DFT results

We ran r2SCAN ΔSCF on a nearest-neighbor N_Se–H_i pair in 2H-WSe2 (2H polytype, at the measured lattice, charge 0, atom: Se with 3 W at 2.52 to 2.54 Å, 3.2 Å from the defect) (remark: such values missed their lab check, which had only other elements) and found that its ΔE_B(Se 3d) relative to the perfect crystal is -0.04 eV, its initial-state term of ΔE_B(Se 3d) (defective minus perfect crystal) is -0.04 eV and its ΔE_B(Se 3d) due to final-state effects (vs. the pristine host) is 0.00 eV.
When a Se atom (bonded to 3 W at 2.51 to 2.53 Å and 1 Hf at 3.33 Å; 1.6 Å into the monolayer WSe2 from the interface) in a stack of monolayer WSe2 capped with amorphous HfO2 is calculated with HSE06 ΔSCF on HSE06+D3(BJ) geometries (remark: atoms' shifts narrowly missed their lab check; one small model of the interface), the core-level Se 3d binding-energy shift (relative to the mean line inside the monolayer WSe2) is 0.22 eV.
We ran PBEsol ΔSCF on r2SCAN geometries on a nearest-neighbor Se_Si–H_i pair in diamond cubic Si (charge +1, atom: Se with 4 Si at 2.44 to 3.15 Å, part of the defect) (remark: such values missed their lab check, which had only other elements; one k-point can split like atoms by about 0.3 eV; less sure, as charge may have moved towards the hole) and found that its Se 3d XPS chemical shift vs. Se on the Si site (q = 0) is 0.46 eV.
We ran PBEsol ΔSCF on r2SCAN geometries on the Se_O defect in bixbyite In2O3 in Ia-3, no. 206 (charge +2, atom: Se with 1 O at 1.84 Å and 3 In at 2.45 to 2.69 Å, part of the defect) (remark: such values missed their lab check, which had only other elements) and found that its Se 3d XPS chemical shift vs. Se on the O site (q = 0) is 2.27 eV.
We ran PBEsol ΔSCF on r2SCAN geometries on the Se_O defect in InGaZnO4 in P2/m, no. 10 (Ga and Zn ordered in rows, charge +2, on the O site with 2 Ga at 1.90 Å and 2 Zn at 1.99 to 2.34 Å, atom: Se with 1 O at 1.84 Å, 1 Zn at 2.32 Å and 2 Ga at 2.41 to 2.42 Å, part of the defect) (remark: such values missed their lab check, which had only other elements) and found that its Se 3d XPS chemical shift vs. Se on the O site (q = 0) is 2.63 eV.